Si2As2O (space group Cmc21) by SevenNet-l3i5 (machine-learned potential) -> Hill-averaged shear modulus GH 23.38 GPa, polycrystalline Young's modulus (Hill) 55.71 GPa, Poisson's ratio (Hill) 0.192, aggregate compressional wave velocity VP 4.090 km/s, polycrystalline shear wave velocity 2.527 km/s, Debye temperature from elastic wave velocities 305.0 K